{"compound": "Ag2HgGeSe3Te", "space_group": "Cm", "method": "PET-OMAD-S+D3(BJ) (machine-learned potential)", "formation energy [eV per atom]": -0.1}
{"compound": "Ti3Zn", "space_group": "P63/mmc", "method": "HSE", "atomic volume [Å³ per atom]": 16}
{"compound": "Pb3As4", "space_group": "P-43m", "method": "PET-OMAD-S (machine-learned potential)", "lowest q = 0 optical phonon frequency ν_opt (minus sign if imaginary) [cm⁻¹]": 17.14}
{"compound": "Ta2NbMo2Rh", "space_group": "#139", "method": "PET-MAD-S 1.6 (machine-learned potential)", "arithmetic mean of the Voigt and Reuss shear moduli [GPa]": 79.82, "polycrystalline Young's modulus (Hill) [GPa]": 210.4, "highest Gamma-point phonon wavenumber of the calculated cell [cm⁻¹]": 246.6, "E_mix (ref. Ta3Mo2Rh and Nb3Mo2Rh, both P4/mmm) [meV atom⁻¹]": -8.537, "Poisson's ratio (Voigt–Reuss–Hill average)": 0.318, "speed of sound (longitudinal, polycrystalline) [km s⁻¹]": 4.875}
{"compound": "Nb2GeC MAX phase", "space_group": "#194", "method": "optB88-vdW", "atomic volume [Å³ per atom]": 15}
{"compound": "Si5C", "space_group": "#156", "system": "+1.6% biaxial strain in the (0001) plane", "method": "MACE-MPA-0 (machine-learned potential)", "remark": "without LO-TO splitting", "maximum zone-center phonon frequency (no LO-TO splitting) [cm⁻¹]": 633}
{"compound": "KInO2", "space_group": "#160", "method": "GGA-PBEsol", "lowest q = 0 optical phonon frequency ν_opt (minus sign if imaginary) [cm⁻¹]": 101.5, "phonon thermal conductivity κph in the plane normal to c at 300 K [W/(m K)]": 11.82, "κph ∥ c at 300 K [W/(m K)]": 4.990}
{"compound": "Zr2C", "space_group": "P-3m1", "method": "DFT-LDA", "remark": "doubtful: it includes the strain energy of another functional's geometry", "formation energy [eV per atom]": -0.6}
{"compound": "HfAu", "space_group": "P4/nmm", "method": "DFT-LDA", "remark": "doubtful", "average Fermi velocity [10⁵ m/s]": 4.932}
{"compound": "SrRu2GeAs", "space_group": "I4mm", "method": "SCAN", "DOS near EF (about ±0.2 eV) [states/eV per atom]": 0.493}
{"compound": "MgRhCuSn", "space_group": "#216", "method": "GGA-PBEsol", "remark": "without LO-TO splitting", "maximum zone-center phonon frequency (no LO-TO splitting) [cm⁻¹]": 267}
{"compound": "RbAu3Te2", "space_group": "P-3m1", "method": "GGA-PBEsol", "θD from the mean sound velocity [K]": 93.96}